MnFeAl in #194 by r2SCAN => shear modulus 90 GPa, Young's modulus 221 GPa
Mn8Co in I4/mmm by r2SCAN => formation energy -0.07 eV per atom
gold(III) oxide (111) surface in #43 by r2SCAN (remark: may be polar) => surface energy 0.89 J/m²
SrLaMnSbO6 in #7 by HSE06 => formation energy -2.50 eV per atom
Ti2NbZn in #139 by r2SCAN (remark: the magnetic order is undecided) => largest atomic moment 0.32 μB, magnetisation 0.12 T, size of the spin polarisation at Fermi level 11 %, lead of parallel spins over the best other order 0.0 meV per magnetic atom
SrNi4O8 (0001) surface in #166 by r2SCAN+U => ionization potential 2.63 eV
NdTh5 (102) surface in #123 by r2SCAN => surface energy 1.14 J/m²
Ni2PdP in #63 by r2SCAN, Reuss's bound at 300 K => Reuss bulk modulus at 300 K by r2SCAN 186.5 GPa
CaMo2O4 in #227 by r2SCAN+DMFT at 600 K => share of one kind of magnetic ion in the states at the poorer edge of the gap by DMFT 85 %
Ca3Al2Ge2 (001) surface in #71 by r2SCAN => work function 2.12 eV
ScTiAs in P4/nmm by r2SCAN => formation energy -1.12 eV per atom
Fe3In3Sn4 in #229 by r2SCAN => formation energy 0.15 eV per atom